TiN(111), with a full layer of O in the places of the next N, and H on one O in three, carrying the product of O-H* + Ru(dmbd)(CO)3 → O-Ru(CO)3(dmbd·H)*, reaction Ru(CO)3(dmbd·H)* + H2 → Ru(CO)2(dmbd·H)(H2)* + CO, cell footprint 0.93 nm² by r2SCAN+rVV10 (remark: not checked against measurements; includes a rearrangement of the surface) -> activation energy E_a referenced to the adsorbed state 0.74 eV
Si0.5Ge0.5(100), with OH on each dimer's Si and H on its Ge, on alternate sides of the row versus methylated amorphous SiO2 (a model of SiOCH), with 2.8 Si-CH3 and 1.4 OH per nm², initial uptake of bis(ethylcyclopentadienyl)ruthenium with no inhibitor, at 10 Pa precursor by transition-state theory on optB88-vdW//r2SCAN+rVV10 (no better than guessing on published processes) (remark: r2SCAN+rVV10 missed its lab check on sticking probabilities; first steps on ideal surfaces, not a film's selectivity; one patch of a glass that a learned potential made; the slab may have a lower form; this approach missed its lab check on selectivity; uptake on SiOCH may be too high; uptake on hydroxylated SiGe may be too high) -> log10 uptake-rate ratio, hydroxylated SiGe vs. SiOCH, at 250 °C 1.3, log10 uptake-rate ratio, hydroxylated SiGe vs. SiOCH, at 350 °C 0.5
Si(100)-2×1 fully covered by H–Si–Si–OH dimers with the same orientation along the row, reaction O-[C3H9Si]* + MoCl5 → O-MoCl4* + [C3H9Si]Cl at a full inhibitor layer of (dimethylamino)trimethylsilane (bound by SiMe3(NMe2) + H* → SiC3H9* + C2H7N; 3.4 per nm²), less one molecule per cell,, cell footprint 1.18 nm² by rev-vdW-DF2//r2SCAN+rVV10 (remark: not checked against measurements; an electron may have moved between the precursor and the surface; an unconfirmed saddle; its electronic state is in doubt) -> activation energy E_a referenced to the adsorbed state 2.05 eV
clean W(110) surface, reaction [C6H6N]* + TaCl5 → Cl* + [C6H6N]TaCl4* at a full inhibitor layer of aniline (bound by aniline → C6H6N* + ½ H2; 2.7 per nm²), 1.48 nm² periodic slab, gas held at 10 Pa by transition-state theory on r2SCAN+rVV10 (remark: not checked against measurements; an unconfirmed saddle; with estimated vibrations) -> Arrhenius E_a of the reaction from the adsorbed state at 400 °C 0.26 eV, log10 of the attempt frequency for reaction from the adsorbed state in s⁻¹ at 400 °C 13.2, log10 of the forward rate constant from the adsorbed state (s⁻¹) at 400 °C 11.3, log10(k_−1/s⁻¹) for the reverse step at 400 °C 10.2, lg(r_f / s⁻¹) per site, reverse reaction excluded, T = 400 °C 4.0
a-WO₃ (4.1 OH/nm², model of W native oxide) vs. a-SiO₂ (4.1 OH/nm²), initial uptake of (2,4-dimethylpentadienyl)(ethylcyclopentadienyl)ruthenium with no inhibitor, at 10 Pa precursor by transition-state theory on rev-vdW-DF2//r2SCAN+rVV10 (no better than guessing on published processes) (remark: this method missed its lab check on sticking probabilities; first steps on ideal surfaces, not a film's selectivity; one patch of a glass that a learned potential made; the limits are for a further step that takes 1 s or no time; the slab has a lower form; this approach missed its lab check on selectivity; uptake on SiO2 is rough) -> lower limit of the base-10 logarithm of the rate of uptake on oxidised W relative to that on SiO₂ at 150 °C -1.7, upper limit of log10 of the uptake rate on oxidized W over that on SiO₂ at 150 °C 7.7
F-terminated amorphous Al₂O₃ (7.2 F nm⁻²), reaction [C6H6N]H* + Ru(EtCp)2 → [C6H6N]Ru(EtCp)* + EtCpH (Ru(EtCp)2 = bis(ethylcyclopentadienyl)ruthenium) at a full inhibitor layer of aniline (bound by aniline → aniline*; 0.9 per nm²), cell footprint 1.11 nm² by r2SCAN+rVV10 (remark: not checked against measurements; one patch of a glass that a learned potential made; the slab has a lower form) -> reaction energy with the products still adsorbed, referenced to the separated reactants 0.54 eV
clean Cu(111) surface, reaction Ru(dmpd)2 → C14H21Ru* + H* (by C-H scission; Ru(dmpd)2 = bis(2,4-dimethylpentadienyl)ruthenium) at a full inhibitor layer of butanethiol (bound by BuSH → C4H9S* + ½ H2; 6.1 per nm²), cell footprint 1.48 nm² by r2SCAN+rVV10 (remark: not checked against measurements; a surface atom is drawn up, over an unknown barrier; from a constrained structure, not a true saddle) -> transition-state level, with the zero of energy at the separated reactants 4.90 eV, activation energy E_a referenced to the adsorbed state 5.31 eV, transition-state destabilization by the inhibitor (positive if raised), inhibited minus uninhibited surface at their respective best sites 4.89 eV
amorphous SiO2 with 4.1 OH per nm², H2 adsorbed on a full inhibitor layer of butyl(dimethylamino)dimethylsilane (bound by SiMe2(nBu)(NMe2) + H* → SiC6H15* + C2H7N; 2.1 per nm²), 1.45 nm² cell, gas at 10 Pa by transition-state theory on r2SCAN+rVV10 (remark: this method missed its lab check on layers' densities and losses; one patch of a glass that a learned potential made; the slab has a lower form) -> log10 θ_mol,eq (fractional, non-reactive) at 250 °C -9.5